formula; case; functional; remark; result
amorphous InGaZnO4 (a-InGaZnO4); "O atom (bonded to 1 In, 2 Ga and 1 Zn; 3.13 Å from the defect) at an O vacancy (charge 0; the missing O was bonded to 3 In and 1 Ga; nearest metals In at 1.8 Å, In at 2.0 Å, In at 2.2 Å, Ga at 2.4 Å and Ga at 3.3 Å)"; LAK on r2SCAN geometries; "such values missed their lab check; a learned potential made the glass"; nuclear quadrupole coupling constant C_Q of ¹⁷O 2.19 MHz
amorphous 2:1:1 indium-gallium-zinc oxide; "O atom (bonded to 2 In and 1 Zn; 3.80 Å from the defect) at an O vacancy (charge +2; the missing O was bonded to 2 In and 2 Zn; nearest metals Zn at 1.8 Å, Zn at 2.1 Å, In at 2.3 Å, In at 2.7 Å and Ga at 3.3 Å)"; r2SCAN; "such values missed their lab check; a learned potential made the glass; includes a lasting rearrangement of the glass; the sign means little, as η is near 1"; "nuclear quadrupole coupling constant C_Q of ¹⁷O 1.64 MHz; EFG asymmetry parameter η 0.95"
amorphous 2:2:1 indium-gallium-zinc oxide; O atom (bonded to 2 In and 2 Zn at 1.94 to 2.15 Å), quenched sample no. 8, free of defects; r2SCAN with semicore states; "such values missed their lab check; a learned potential made the glass"; nuclear quadrupole coupling constant C_Q of ¹⁷O -2.67 MHz
amorphous 4:2:3 indium-gallium-zinc oxide; "O atom (of a hydroxyl; neighbours Zn at 2.02 Å (which has 4 O), In at 2.21 Å (6 O), Zn at 2.26 Å (5 O); H at 0.970 Å; 0.97 Å from the defect) at interstitial H (charge +1; as a hydroxyl; nearest metals Zn at 2.5 Å, Zn at 2.7 Å, Zn at 2.8 Å, In at 2.9 Å and Ga at 3.6 Å)"; LAK on r2SCAN geometries; "such values missed their lab check; a learned potential made the glass"; "nuclear quadrupole coupling constant C_Q of ¹⁷O -6.68 MHz; EFG asymmetry parameter η 0.48"
amorphous In-Ga-O with In:Ga = 3:1; "O atom (bonded to 3 In and 1 Ga; 3.02 Å from the defect) at an O vacancy (charge 0; the missing O was bonded to 3 In and 1 Ga; nearest metals In at 1.9 Å, In at 2.2 Å, In at 2.5 Å, Ga at 3.1 Å and Ga at 3.5 Å)"; HSE06 on r2SCAN geometries; "such values missed their lab check; a learned potential made the glass; it may ionize in a larger cell; includes a lasting rearrangement of the glass"; nuclear quadrupole coupling constant C_Q of ¹⁷O -2.92 MHz
amorphous 4:1:1 indium-gallium-zinc oxide; "O atom (neighbours In at 2.03 Å (which has 5 O), In at 2.09 Å (5 O), In at 2.19 Å (6 O); 2.68 Å from the defect) at an O vacancy (charge +2; the missing O was bonded to 3 In and 1 Ga; nearest metals Ga at 2.1 Å, In at 2.5 Å, In at 2.5 Å, In at 2.6 Å and Zn at 2.8 Å)"; LAK on r2SCAN geometries; "such values missed their lab check; a learned potential made the glass"; "nuclear quadrupole coupling constant C_Q of ¹⁷O 4.91 MHz; EFG asymmetry parameter η 0.61"
amorphous 10:1:1 indium-gallium-zinc oxide; "O atom (bonded to 3 In and 1 Zn; to 3 In without the defect; 2.49 Å from the defect) at an O vacancy holding one H (charge -1; as H on metal; the missing O was bonded to 3 In; nearest metals Ga at 1.6 Å, In at 2.1 Å, In at 2.1 Å, In at 2.2 Å and In at 3.9 Å)"; r2SCAN; "such values missed their lab check; a learned potential made the glass; it may ionize in a larger cell; metals trap two of the electrons, and in HSE06 such forms are almost never as stable as charge +1; the sign means little, as η is near 1"; "nuclear quadrupole coupling constant C_Q of ¹⁷O 2.15 MHz; EFG asymmetry parameter η 0.93"
amorphous 5:1:3 indium-gallium-zinc oxide; "O atom (neighbours In at 2.08 Å (which has 5 O), In at 2.16 Å (6 O), In at 2.19 Å (5 O), In at 2.33 Å (6 O); 2.54 Å from the defect) at an O vacancy (charge 0; the missing O was bonded to 3 In and 1 Zn; nearest metals Zn at 1.6 Å, In at 2.0 Å, In at 2.2 Å, In at 2.4 Å and In at 3.6 Å)"; HSE06 on r2SCAN geometries; "such values missed their lab check; a learned potential made the glass; it may ionize in a larger cell; the sign means little, as η is near 1"; "nuclear quadrupole coupling constant C_Q of ¹⁷O 2.60 MHz; EFG asymmetry parameter η 1"
amorphous In-Zn-O with In:Zn = 1:3; O atom (bonded to 4 Zn at 1.87 to 2.26 Å), quenched sample no. 3, free of defects; HSE06 on r2SCAN geometries; "such values missed their lab check; a learned potential made the glass"; nuclear quadrupole coupling constant C_Q of ¹⁷O 1.83 MHz
amorphous 3:1:2 indium-gallium-zinc oxide; O atom (bonded to 1 In, 1 Ga and 2 Zn at 1.94 to 2.24 Å), quenched sample no. 1, free of defects; HSE06 on r2SCAN geometries; "such values missed their lab check; a learned potential made the glass"; nuclear quadrupole coupling constant C_Q of ¹⁷O 3.03 MHz
amorphous In-Ga-Zn oxide (In:Ga:Zn = 1:2:1); O atom (bonded to 2 In and 1 Zn at 1.92 to 2.10 Å), defect-free, quenched sample 4; HSE06 on r2SCAN geometries; "such values missed their lab check; a learned potential made the glass"; nuclear quadrupole coupling constant C_Q of ¹⁷O 5.86 MHz
amorphous Ga2O3 (a-Ga2O3); "O atom (bonded to 3 Ga; 2.74 Å from the defect) at an O vacancy holding one H (charge +1; as H on metal; the missing O was bonded to 3 Ga; nearest metals Ga at 1.7 Å, Ga at 1.8 Å, Ga at 2.4 Å, Ga at 3.0 Å and Ga at 3.1 Å)"; LAK on r2SCAN geometries; "such values missed their lab check; a learned potential made the glass; includes a lasting rearrangement of the glass"; nuclear quadrupole coupling constant C_Q of ¹⁷O 5.46 MHz
amorphous 1:1:2 indium-gallium-zinc oxide; "O atom (bonded to 1 In and 2 Zn; 3.06 Å from the defect) at an O vacancy holding two H (charge +2; as one H on metal and a hydroxyl; the missing O was bonded to 1 In and 3 Zn; nearest metals Zn at 2.0 Å, Zn at 2.0 Å, In at 2.1 Å, Zn at 2.4 Å and Zn at 3.6 Å)"; HSE06 on r2SCAN geometries; "such values missed their lab check; a learned potential made the glass"; nuclear quadrupole coupling constant C_Q of ¹⁷O 5.11 MHz
amorphous In-Ga-O with In:Ga = 1:1; "O atom (bonded to 1 In and 2 Ga; 3.97 Å from the defect) at interstitial H (charge -1; as a hydroxyl; nearest metals In at 2.7 Å, In at 2.7 Å, Ga at 2.9 Å, In at 3.0 Å and In at 3.0 Å)"; r2SCAN; "such values missed their lab check; a learned potential made the glass; metals trap two of the electrons, and in HSE06 such forms are almost never as stable as charge +1"; "nuclear quadrupole coupling constant C_Q of ¹⁷O 6.26 MHz; EFG asymmetry parameter η 0.34"
amorphous In-Ga-Zn oxide (In:Ga:Zn = 2:3:1); "O atom (neighbours Ga at 1.87 Å (which has 4 O), In at 2.15 Å (5 O), In at 2.18 Å (6 O); 2.6 Å from the defect) at an O vacancy (charge +2; the missing O was bonded to 1 In and 2 Ga; nearest metals Ga at 2.2 Å, In at 2.3 Å, Ga at 2.4 Å, Ga at 3.4 Å and Zn at 3.5 Å)"; r2SCAN; "such values missed their lab check; a learned potential made the glass"; "nuclear quadrupole coupling constant C_Q of ¹⁷O 5.03 MHz; EFG asymmetry parameter η 0.78"
amorphous 1:3:2 indium-gallium-zinc oxide; "O atom (bonded to 3 Ga; 2.69 Å from the defect) at an O vacancy (charge 0; the missing O was bonded to 3 Ga; nearest metals Ga at 1.4 Å, Ga at 1.7 Å, Ga at 2.1 Å, Ga at 3.5 Å and Ga at 3.5 Å)"; LAK on r2SCAN geometries; "such values missed their lab check; a learned potential made the glass"; nuclear quadrupole coupling constant C_Q of ¹⁷O 4.37 MHz
amorphous 5:1:6 indium-gallium-zinc oxide; O atom (bonded to 1 In and 3 Zn at 1.98 to 2.15 Å), quenched sample no. 2, free of defects; LAK on r2SCAN geometries; "such values missed their lab check; a learned potential made the glass"; nuclear quadrupole coupling constant C_Q of ¹⁷O 0.95 MHz
amorphous In-Ga-Zn oxide (In:Ga:Zn = 1:4:1); "O atom (bonded to 1 In and 3 Ga; 3.09 Å from the defect) at an O vacancy holding two H (charge +2; as one H on metal and a hydroxyl; the missing O was bonded to 1 In and 2 Ga; nearest metals Ga at 1.6 Å, Ga at 2.0 Å, In at 2.6 Å, Ga at 3.2 Å and Ga at 3.3 Å)"; LAK on r2SCAN geometries; "such values missed their lab check; a learned potential made the glass"; nuclear quadrupole coupling constant C_Q of ¹⁷O -2.32 MHz